First-principles data

## Pd₂Si in P-62m, hexagonal, Siᵢ defect
PBEsol + transition-state theory with r²SCAN vibrations results
remark: the same calculation in r2SCAN missed its lab check on diffusion in compounds; the vibrations may not be converged with the k-points; a lower path may exist; the crystal distorts easily, so it may depend on the cell; may be far off, as the crystal is nearly unstable
log10 of the defect diffusivity in the basal plane in cm²/s at 300 °C: -27.2